DFT results

amorphous Hf59Ta22Al19 oxide by r2SCAN+rVV10 (remark: a learned potential made the glass; this method failed its lab check; its conductivities tend to be low) => Allen–Feldman (AF) thermal conductivity at room temperature 0.814 W m-1 K-1, α(300 K) 0.325 mm²/s
amorphous Ta₂O₅–Nb₂O₅–ZrO₂–HfO₂ (43.2 mol% Ta₂O₅, 16.8 mol% Nb₂O₅, 24 mol% ZrO₂, 16 mol% HfO₂) by r2SCAN+rVV10 (remark: a learned potential made the glass; this method failed its lab check; its conductivities tend to be low) => Allen–Feldman (AF) thermal conductivity at room temperature 0.740 W m-1 K-1, α(300 K) 0.325 mm²/s
amorphous B41Si40Ti19 oxide by r2SCAN+rVV10 (remark: a learned potential made the glass; this method failed its lab check; its conductivities tend to be low) => Allen–Feldman (AF) thermal conductivity at room temperature 0.700 W m-1 K-1, α(300 K) 0.392 mm²/s
amorphous Ta₂O₅–La₂O₃–HfO₂ (30.5 mol% Ta₂O₅, 25.8 mol% La₂O₃, 43.8 mol% HfO₂) by r2SCAN+rVV10 (remark: a learned potential made the glass; this method failed its lab check; its conductivities tend to be low) => Allen–Feldman (AF) thermal conductivity at room temperature 0.694 W m-1 K-1, α(300 K) 0.310 mm²/s